## AlBiCa₂O₆ (R3)
LDA results
orientationally averaged electronic relative permittivity εr,∞: 4.318
static refractive index n(0) averaged over directions: 2.078
birefringence n∥ − n⊥ relative to the optic axis: -0.172

## GeMg₄O₈Si (P3m1)
PBEsol results
orientationally averaged electronic relative permittivity εr,∞: 3.051
static refractive index n(0) averaged over directions: 1.747
birefringence n∥ − n⊥ relative to the optic axis: 0.048

## InO₄ScSr (Cmc2₁)
r²SCAN+D3(BJ)-ATM results
orientationally averaged electronic relative permittivity εr,∞: 4.181
static refractive index n(0) averaged over directions: 2.045

## MgAl2S4 (P-42m)
r²SCAN results
orientationally averaged electronic relative permittivity εr,∞: 4.191
static refractive index n(0) averaged over directions: 2.047
birefringence n∥ − n⊥ relative to the optic axis: -0.069

## BaSr5Si2O10 (Fmm2)
SG4 results
orientationally averaged electronic relative permittivity εr,∞: 3.583
static refractive index n(0) averaged over directions: 1.893

## Al₄GaN₃P₂ (C2)
PBEsol+D3(BJ) results
orientationally averaged electronic relative permittivity εr,∞: 7.499
static refractive index n(0) averaged over directions: 2.739

## Cs₄Li₂Na₂Se₃Te (Fmm2)
PBEsol results
orientationally averaged electronic relative permittivity εr,∞: 4.436
static refractive index n(0) averaged over directions: 2.106

## Cl₆GeK₂ (I4/m), shear strain of +4.5% between the [100] and [001] directions
N12 results
orientationally averaged electronic relative permittivity εr,∞: 2.849
static refractive index n(0) averaged over directions: 1.688

## Cs3RbSb2F10 (Amm2)
r²SCAN results
orientationally averaged electronic relative permittivity εr,∞: 2.393
static refractive index n(0) averaged over directions: 1.547

## Pb₄STe₃ (C2/m), +1.5% [010] uniaxial strain
PBEsol results
remark: doubtful
orientationally averaged electronic relative permittivity εr,∞: 26.99
static refractive index n(0) averaged over directions: 5.195

## AlGaK₂Te₄ (I-42m)
PBEsol results
remark: doubtful
orientationally averaged electronic relative permittivity εr,∞: 7.377
static refractive index n(0) averaged over directions: 2.716

## Ag₂Ga₃LiO₆ (C2/m)
PBEsol results
remark: doubtful
orientationally averaged electronic relative permittivity εr,∞: 5.073
static refractive index n(0) averaged over directions: 2.252

## O₂SSb₂ (C2/c)
PBEsol results
remark: doubtful
orientationally averaged electronic relative permittivity εr,∞: 8.832
static refractive index n(0) averaged over directions: 2.972

## BiCa₄ITe₂ (I4/mmm)
HLE16 results
orientationally averaged electronic relative permittivity εr,∞: 6.254
static refractive index n(0) averaged over directions: 2.501

## Ba₃O₈Ta₂ (R-3m)
PBEsol results
orientationally averaged electronic relative permittivity εr,∞: 3.777
static refractive index n(0) averaged over directions: 1.943
birefringence n∥ − n⊥ relative to the optic axis: 0.035

## BiO₄P (Cmcm), under 6 GPa pressure
PBEsol results
orientationally averaged electronic relative permittivity εr,∞: 4.385
static refractive index n(0) averaged over directions: 2.094